Relaxed structures from a DFT study of the gas-phase abstraction Rh(EtCp)(CO)2 + F → Rh(cyclo[C(CH2CH2)CHCHCHCH])(CO)2 + HF

They can include metastable forms and fragments. Learned potentials proposed many of the starting structures.

The reactants' complex (9 C, 1 F, 9 H, 2 O and 1 Rh atoms, doublet), relaxed in ωB97X-D3(BJ):
22
pbc="F F F"
Rh 0.568 0.981 -0.812
C -2.305 -1.083 0.925
H -3.152 -1.773 0.79
H -2.507 -0.174 0.34
H -2.252 -0.83 1.997
C -1.014 -1.726 0.428
H -0.813 -2.666 0.975
H -1.124 -1.982 -0.636
C 0.196 -0.847 0.563
C 0.31 0.363 1.304
H -0.457 0.781 1.954
C 1.672 0.868 1.185
H 2.072 1.747 1.689
C 2.349 0.045 0.279
H 3.377 0.161 -0.06
C 1.409 -0.968 -0.177
H 1.636 -1.769 -0.88
C 1.089 1.064 -2.662
O 1.367 1.076 -3.761
C -0.281 2.7 -0.837
O -0.821 3.697 -0.841
F -1.319 0.336 -1.763
